First-principles data

magnesium copper tungsten oxide (MgCuW2O8) (P2) by PBEsol => volume 10.8 Å³ per atom
ordered Al0.5InGa0.5O3 (R3) by PET-MAD-S 1.6 (machine-learned potential) => bulk modulus 202 GPa
CdZn2SeTe2 (Cm), -2.4% biaxial strain in the (010) plane by PET-OMat-S (machine-learned potential) => volume 28.7 Å³ per atom
OsTcO6 (P4/mmm) by optB88-vdW => formation energy -1.44 eV per atom
intermetallic MnFe2Pt9 (P4/mmm), on the lattice of MnFe2Ni9 by PBE => density of states within about 0.4 eV of the Fermi level 0.954 states/eV per atom, spin polarisation near the Fermi level -12.65 %, largest spin moment on one atom 3.113 μB
In2GeHfO7 (Cm) by MACE-MPA-0+D3(BJ) (machine-learned potential) => bulk modulus 109 GPa
sodium strontium vanadium oxide (Na2SrV2O7) (I4/mmm) by r2SCAN => net magnetic moment 0.00 μB per atom
Co2PdNi4 (R-3m), -1.2% biaxial strain in the (0001) plane by PET-OMat-S (machine-learned potential) => energy relative to the unstrained cell 4.383 meV/atom, mean in-plane stress, positive in tension -5.184 GPa
Pb2ZnS2Se (P-3m1) by PBEsol => volume 22.9 Å³ per atom
SnGe2STe2 (Cm), +2% uniaxial strain along [010] by PBE => hole mass (harmonic mean over directions) 0.179 m_e, energy relative to the unstrained cell 1.873 meV/atom, uniaxial stress, positive in tension 1.091 GPa
Sc2TeSe (P3m1), +1.6% biaxial strain in the (0001) plane by PBE+D3(BJ) (remark: doubtful: the average over energy may be far from the value at the Fermi level itself, and can even change the other way) => density of states within about 0.4 eV of the Fermi level 0.598 states/eV per atom
ordered Zr0.5Ti0.5C (Pmmn) by rSCAN => density of states within about 0.2 eV of the Fermi level 0.139 states/eV per atom
titanium sulfide (TiS2) (P-3m1), +2.4% biaxial strain in the (0001) plane, other dimensions held by LDA (remark: without LO-TO splitting) => highest zone-center phonon frequency 369 cm⁻¹
Ta2NbRu3 (P4/mmm) by PBEsol => calculated band gap 0.00 eV
intermetallic Co2PtNi (C2/m), +2.4% biaxial strain in the (001) plane by PBE => net magnetic moment 1.11 μB per atom
MoSSe, sheet, +3% biaxial strain in its plane by r2SCAN => energy relative to the unstrained cell 25.12 meV/atom, mean in-plane stress, positive in tension 4.282 N/m
PdFe (Pm-3m) by LDA (remark: not the ground state) => volume 13.0 Å³ per atom
C14 HfAl2 (P63/mmc), +1% biaxial strain in the (0001) plane by r2SCAN => lattice constant a 5.274 Å, lattice constant c 8.608 Å, density 7.446 g/cm³, mean distance to the nearest neighbour 2.754 Å, shortest distance from Hf to its first shell of neighbours 3.082 Å, longest distance from Hf to its first shell of neighbours 3.243 Å [lab value: unstrained HfAl2 (P63/mmc): density 7.532 g/cm³ (X-ray); unstrained HfAl2 (Zn2Mg type, P63/mmc): a = 5.23, c = 8.651 Å]
ordered NiGe0.25Si0.75 (R3) by r2SCAN => volume 11.5 Å³ per atom
WC-type TaC by optB88-vdW => density of states within about 0.2 eV of the Fermi level 0.828 states/eV per atom, mean Fermi velocity 3.639 10⁵ m/s
TaSi2 (Fm-3m) by PET-OMAD-S (machine-learned potential) => energy relative to the MoSi2 type structure 805.4 meV/atom
vanadium niobium selenide (VNbSe4) (Cmmm) by revPBE => density of states within about 0.2 eV of the Fermi level 0.738 states/eV per atom, spin polarisation near the Fermi level 75.36 %, largest spin moment on one atom 1.901 μB
lead tin oxide (PbSnO2), 2D form, +2% uniaxial strain in its plane, at right angles to a shortest lattice vector by LDA (remark: doubtful: the k-points may have missed a band edge, or a crossing of bands) => electron affinity 2.44 eV
calcium cadmium fluoride (CaCdF4) (P4/mmm) by PBE => density 4.546 g/cm³, mean distance to the nearest neighbour 2.383 Å, lattice constant a 3.893 Å, lattice constant c 5.505 Å, mean distance from the Cd site to its 8 nearest neighbours 2.386 Å
B2 CoGa (Pm-3m), -3.6% uniaxial strain along [110] by PBE => lowest optical phonon at the zone centre (negative if imaginary) 213.4 cm⁻¹
Al2GaP2As (P3m1) by PBE => volume 21.7 Å³ per atom
SnPbSTe (R3m) by HSE06 => calculated smallest direct gap 0.386 eV
scandium yttrium aluminum oxide (Sc2YAl3O9) (Cmmm), at 4 GPa by PBE => lattice constant a 5.168 Å, lattice constant b 15.57 Å, lattice constant c 3.654 Å, density 4.559 g/cm³, mean distance to the nearest neighbour 1.923 Å, shortest distance from Al to its first shell of neighbours 1.806 Å
CoNi3Ge2Si2 (Pm), +3% uniaxial strain along [010], other dimensions held by PBEsol => mean distance to the nearest neighbour 2.302 Å, shortest distance from Co to its first shell of neighbours 2.295 Å, longest distance from Co to its first shell of neighbours 2.864 Å
CaHgOS (P63mc) by PBEsol => bulk modulus 69 GPa
tantalum niobium nitride (Ta2NbN3) (P-62m), at 8 GPa by PBE => density of states at the Fermi level 0.118 states/eV per atom
Ti2V4TaNbSi8 (Amm2), -0.8% uniaxial strain along [100] by PBEsol => density of states within about 0.4 eV of the Fermi level 0.618 states/eV per atom, energy relative to the unstrained cell 0.483 meV/atom, uniaxial stress, positive in tension -1.108 GPa